Calculated properties

Within PET-OMat-S (machine-learned potential), AlInTi2 (space group P4/mmm, No. 123) is found to have a bulk modulus K of 100 GPa.

Within PET-MAD-S 1.6 (machine-learned potential), Hg3ZnS2Te2 (space group R3m, No. 160) is found to have a bulk modulus K of 47 GPa.

Mg5SSe4 (space group I4/mmm) (+0.75% biaxial strain in the (001) plane) was studied in HSE06, where its theoretical VBM–CBM gap equals 2.77 eV.

Within SevenNet-l3i5 (machine-learned potential), NiPtTi2Ge2 (space group R3m, No. 160) is found to have a Hill-averaged shear modulus GH of 45.84 GPa, a Young's modulus E in the Hill approximation of 125.0 GPa, a c11 of 209.7 GPa, a c12 of 119.0 GPa, a c13 of 121.0 GPa and a c33 of 234.6 GPa.